* molecular N2 at an interstitial site in a-InGaZnO4, Fermi level at the conduction band minimum, against N2 gas: DD-PBE0 (remark: a learned potential made the glass; not checked against measurements; without dispersion) standard deviation over sites beside voids of the formation energy (charge 0) 0.52 eV
* water interstitial (H2O or 2 OH) in amorphous In-Ga-Zn oxide of atomic ratio In:Ga:Zn = 3:1:1, Fermi level at the conduction band minimum, against water vapour: HSE06 (relaxed in HSE06) (remark: a learned potential made the glass; not checked against measurements, and a related check on crystals missed; without dispersion) standard deviation over sites beside voids of the formation energy (charge 0, as two hydroxyls) 0.25 eV, standard deviation over sites beside voids of the formation energy (charge 0, as a whole molecule) 0.28 eV
* H2 interstitial in amorphous Ga-Zn oxide with a cation ratio of Ga:Zn = 2:1, Fermi level at the conduction band minimum, against H2 gas: HSE06 (relaxed in HSE06) (remark: a learned potential made the glass; not checked against measurements) standard deviation over sites beside voids of the formation energy (charge 0, where H2 stays whole) 0.09 eV
* an interstitial H2 molecule in amorphous In-Ga-Zn oxide (In:Ga:Zn = 2:3:1), Fermi level at the conduction band minimum, against H2 gas: HSE06 hybrid DFT (remark: a learned potential made the glass; not checked against measurements) standard deviation over sites beside voids of the formation energy (charge 0, where H2 stays whole) 0.15 eV
* H2_i molecule in a-In-Ga-Zn-O at an In:Ga:Zn atomic ratio of 2:1:1, Fermi level at the conduction band minimum, against H2 gas: r2SCAN meta-GGA (remark: a learned potential made the glass; not checked against measurements) standard deviation over sites beside voids of the formation energy (charge 0, where H2 stays whole) 0.17 eV
* N2_i molecule in a-In-Ga-Zn-O at an In:Ga:Zn atomic ratio of 4:2:3, Fermi level at the conduction band minimum, against N2 gas: HISS (remark: a learned potential made the glass; not checked against measurements; without dispersion) standard deviation over sites beside voids of the formation energy (charge 0) 0.40 eV
* H2_i molecule in a-In-Ga-Zn-O at an In:Ga:Zn atomic ratio of 2:1:3, Fermi level at the conduction band minimum, against H2 gas: HSE06 (relaxed in HSE06) (remark: a learned potential made the glass; not checked against measurements) standard deviation over sites beside voids of the formation energy (charge 0, where H2 stays whole) 0.16 eV
* H2_i molecule in a-In-Ga-Zn-O at an In:Ga:Zn atomic ratio of 1:1:4, Fermi level at the conduction band minimum, against H2 gas: HSE06 (relaxed in HSE06) (remark: a learned potential made the glass; not checked against measurements) standard deviation over sites beside voids of the formation energy (charge 0, where H2 stays whole) 0.14 eV